Simulation summary

Within HSE03, PdAgF4 [P21/c, monoclinic] is found to have an average DOS within approximately ±0.4 eV of the Fermi level of 0.187 states/eV per atom.
Within BEEF-vdW, Sb substituting for P in Ni8In2P [P4/mmm] (1 in 4) is found to have an average DOS within approximately ±0.4 eV of the Fermi level of 0.857 states/eV per atom.
Within rMGGAC, BeO (110) [F-43m, cubic] (13.4 Å slab) is found to have an ionisation energy of 7.68 eV.
Hf4CN (110) [I41md, tetragonal] (8.0 Å slab) was studied in DFT-r2SCAN, where its average DOS within approximately ±0.2 eV of the Fermi level equals 0.624 states/eV per atom.
Within DFT-HSE06, an In(Sn) center in SnSiTe3 [P-1, triclinic] (1 of 6 replaced) is found to have a computed electronic gap between occupied and empty levels of 0.000 eV.
A neutral W vacancy (site 1 of 2) in W2MoVTe8 [P3m1] (36-atom cell) was studied in PBEsol+DMFT, where its largest persistent d-electron local moment in the paramagnet equals 0.796 μ_B and its max. instantaneous d moment equals 2.033 μ_B.
Within DFT-HSE06, Ta substituting for Mg (3-fold site) in Mg3BN3 [P63/mmc] (1 in 24) is found to have a substitution energy of 2.67 eV.
ZnReF6 [R-3, rhombohedral] was studied in WC, where its max. atomic spin moment ms equals 2.131 μ_B.
Hf2ZrTiAsS7 [P1, triclinic] (middle impurity pair) was studied in HSE06+D3(BJ), where its computed electronic gap between occupied and empty levels equals 0.000 eV.
Within DFT-r2SCAN, an Ag(Sr) center in antiperovskite Sr3SnO (1 of 24 replaced) (remark: doubtful) is found to have a substitution energy of 1.83 eV.
Within DFT-r2SCAN, Na substituting for Ca in CaFe2Ni3 [P6/mmm] (1 in 6) is found to have an average DOS within approximately ±0.4 eV of the Fermi level of 0.526 states/eV per atom, a DOS spin polarization near EF of -51.03 %, a net spin magnetisation per cell of 45.05 μ_B and a max. atomic spin moment ms of 3.049 μ_B.
Within DFT-r2SCAN, CsCoS2 [Immm] is found to have an average DOS within approximately ±0.4 eV of the Fermi level of 0.377 states/eV per atom, a DOS spin polarization near EF of 47.64 % and a max. atomic spin moment ms of 2.539 μ_B.
Bi2S2Se [R-3m, rhombohedral] was studied in HSE06+D3, where its average volume per atom equals 27.4 Å³ per atom.
Within EV93, MnPt4Ni5 (110) [P4/m, tetragonal] (8.4 Å slab) (remark: doubtful) is found to have a DOS spin polarization near EF of -54.04 %.
CoNi2Ga3 [P4/mmm, tetragonal] was studied in DFT-PBEsol, where its average volume per atom equals 11.7 Å³ per atom.
TiV2WN2 (100) [Imm2, orthorhombic] (7.9 Å slab) was studied in r²SCAN+SOC, where its average DOS within approximately ±0.2 eV of the Fermi level equals 0.675 states/eV per atom.